r2SCAN+rVV10 run on OH-covered SiO2 (0001) surface (α-quartz model) with 9.7 silanediol-type hydroxyls per nm², counted as OH, etch step (*O)2SiF2 + HF(g) + HF(g) → (*O)SiF3 + *OH + HF(g) (HF breaking the Si-O back bond, with a second HF as the proton's relay), 1.44 nm² supercell (remark: not checked against measurements; a better way to the gas may need less) finished: product desorption energy = 0.45 eV